DFT results

Within r2SCAN, a Ta(Ti) center in orthorhombic NbTiGe4 (F222, orthorhombic) (16.7% Ta doping) is found to have a lattice constant a of 5.020 Å, a lattice constant b of 8.706 Å, a lattice constant c of 8.815 Å, a mean distance from the doped site to its 10 nearest neighbours of 2.813 Å and a change in volume per atom of 0.198 %. trigonal ordered WS1.75Te0.25 (P3m1, trigonal) was studied in PBE+D3(BJ), where its lattice constant a equals 3.192 Å and its lattice constant c equals 24.65 Å. Within r2SCAN, a Hf(Bi) center in rhombohedral AlBiO3 (25% Hf doping) is found to have a lattice constant a of 5.309 Å, a lattice constant c of 13.37 Å, a mean distance from the doped site to its 6 nearest neighbours of 2.132 Å and a change in volume per atom of -1.938 %. A B(Sn) center in cubic ordered Sn0.5Ge0.5 (F-43m, cubic) (on 1 of 16 sublattice sites) was studied in PBEsol, where its lattice constant a equals 6.021 Å, its mean distance from the doped site to its 4 nearest neighbours equals 2.145 Å and its change in volume per atom equals -4.620 %. Within LDA, monoclinic CuNi (C2/m, monoclinic) is found to have a lattice constant a of 8.115 Å, a lattice constant b of 2.454 Å, a lattice constant c of 4.260 Å, a density of 9.719 g/cm³, a mean distance to the nearest neighbour of 2.417 Å and a β of the conventional cell of 100.0 °. Within rev-vdW-DF2, trigonal ordered PtSSe0.5Te0.5 (P3m1, trigonal) is found to have a lattice constant a of 3.772 Å and a lattice constant c of 9.745 Å. Within rev-vdW-DF2, trigonal PtSnS2Se2 (P3m1, trigonal) is found to have a lattice constant a of 3.711 Å and a lattice constant c of 11.31 Å. Within r2SCAN, hexagonal Rh6LuLaB4 (P6/mmm, hexagonal) is found to have a lattice constant a of 5.400 Å and a lattice constant c of 6.311 Å. Within PBE, a C(N) center (next to 3 Sc and 3 Y) in trigonal AlScYN3 (P3m1, trigonal) (on 1 of 12 sublattice sites) is found to have a lattice constant a of 3.215 Å, a lattice constant c of 7.820 Å, a mean distance from the doped site to its 6 nearest neighbours of 2.341 Å and a change in volume per atom of 0.967 %. orthorhombic Cu2SrO3 (Pmmn, orthorhombic) was studied in PBE, where its lattice constant a equals 3.986 Å, its lattice constant b equals 11.54 Å, its lattice constant c equals 3.577 Å, its density equals 5.302 g/cm³, its mean distance to the nearest neighbour equals 2.027 Å and its shortest distance between two atoms equals 1.902 Å. A two-dimensional (2D) nanosheet of TaS2 (tantalum disulphide) was studied in PBE, where its lattice constant a equals 3.379 Å and its height between the outermost atoms equals 3.064 Å. Fe3Ni2 (R-3m) was studied in PBEsol, where its lattice constant a equals 3.968 Å, its lattice constant c equals 12.09 Å, its density equals 8.605 g/cm³, its mean distance to the nearest neighbour equals 2.393 Å and its shortest distance between two atoms equals 2.377 Å.